Simulation summary

Within transition-state theory on HSE06-D3(BJ)//r2SCAN+rVV10, the reaction Si-H* + SiH2I2 → Si-I* + SiH3I on Si(100) (2×1) reconstructed surface with every dimer atom capped by one H (1.18 nm² cell, gas at 10 Pa) (remark: r2SCAN+rVV10 missed its lab check on sticking probabilities) is found to have a kB T² d ln k/dT for the reaction from the adsorbed state at 250 °C of 1.34 eV, a log10 of the forward rate constant from the adsorbed state (s⁻¹) at 250 °C of 0.2, a lg(k_rev/s⁻¹), T = 250 °C of -1.9 and a log10 γ (γ = reaction probability per collision) at 250 °C of -11.8.
Within PBEsol on r2SCAN geometries, Pt on Ti's site in TiC (Fm-3m) (remark: not checked against measurements) is found to have a dissolution energy of Pt with elemental bulk Pt and Ti as reference states of 4.53 eV.
Within HSE, an O vacancy near the interface in HfO2/SiO2/Si(001) (0.9 Å into the amorphous SiO2 from interface 4, the lower (001) face of Si against SiO2, at a site bonded to 2 Si, Fermi level at the VBM of Si, against O2 molecules) (remark: one site in one model; not converged with the cell's size; not checked against measurements) is found to have a ΔEf, charge state +2 of 5.83 eV.
An O atom (neighbours Zn at 1.87 Å (which has 4 O), Ga at 1.90 Å (5 O), In at 2.12 Å (6 O)) in a-InGaZnO4 model prepared by cooling at 3 K/ps (defect-free, quenched sample 3) was studied in r²SCAN (remark: not checked against measurements; a learned potential made the glass), where its initial-state ΔBE(O 1s) vs. the O mean in the defect-free film equals -0.52 eV.